Calculations on Br2Cl2Li2Mg (Cmmm) with SevenNet-0+D3(BJ) (machine-learned potential) yield an incompressibility of 34 GPa.

With HSE06, we obtain for CdMnS2 (Cm) (under biaxial strain of +1% in the (100) plane, other dimensions fixed) a magnetization M of 0.00 μ_B/atom.

With r²SCAN, we obtain for Pt3Si (Pm-3m) a formation enthalpy of -0.31 eV atom⁻¹. Experiment gives Pt3Si (phase not stated) a formation enthalpy of -210.9 kJ/mol.

Calculations on AgAl5Mn4 (P4/mmm) with PET-OMat-S (machine-learned potential) yield an elastic constant C44 of 73.68 GPa, a Poisson's ratio (Voigt–Reuss–Hill average) of 0.290, a polycrystalline longitudinal sound velocity of 6.147 km s⁻¹, a polycrystalline shear wave velocity of 3.342 km s⁻¹ and a Debye characteristic temperature from elastic data of 461.5 K.

Calculations on Na2SeS (P63mc) (+1.6% biaxial strain in the (10-10) plane) with DSH yield a calculated direct band gap of 2.468 eV.

With OFR2, we obtain for NbNi7 (Fm-3m) a magnetization M of 0.21 μ_B/atom.

With HSE06, we obtain for cubic Br3CsPb a calculated E_g of 2.31 eV.

With HISS, we obtain for Ni6Ti7 (R-3m) (biaxial ε_∥ = +0.75%, (0001) plane) a density of states within about 0.4 eV of the Fermi energy of 0.837 states/eV per atom.

With r²SCAN, we obtain for CoGeU (P6_3/mmc) (remark: doubtful) a formation enthalpy of -0.33 eV atom⁻¹.

With PET-OMat-S (machine-learned potential), we obtain for Mg3Be2Se4Te (R3m) a V/N of 24.2 Å3/atom.

Calculations on AlGa2InP4 (I-4) with HSE06 yield an elastic constant C33 of 127.2 GPa, an elastic constant C44 of 62.88 GPa, a Poisson's ratio (Voigt–Reuss–Hill average) of 0.250, an empirical Vickers hardness estimate of 7.412 GPa, a polycrystalline longitudinal sound velocity of 6.142 km s⁻¹ and a polycrystalline shear wave velocity of 3.547 km s⁻¹.

Calculations on Ga2IrZr5 (I4/mmm) with PBEsol yield a density of states within about 0.2 eV of the Fermi energy of 0.729 states/eV per atom, a Hill-averaged shear modulus G_H of 47.35 GPa, an E_Hill of 126.7 GPa, an elastic constant C11 of 206.1 GPa, an elastic constant C12 of 97.64 GPa and an elastic constant C13 of 105.7 GPa.

With r²SCAN+D3(BJ), we obtain for S4Se2Ta2W (P3m1) a V/N of 20.3 Å3/atom.

With PBEsol, we obtain for Ga2InN5Sc2 (P-1) (P-1 atomic arrangement with 44% mixed pairs) a total-energy difference E − E(ordered C2/m) of -1.771 meV/atom.

With GW (G0W0 from HSE06), we obtain for Hf2ZrTiO8 (C2/m) (+1% biaxial strain in the (001) plane) a calculated direct band gap of 4.639 eV.

With HSE06, we obtain for Cl6Ge2LiNa (R3) an electron effective mass of 0.88 mₑ.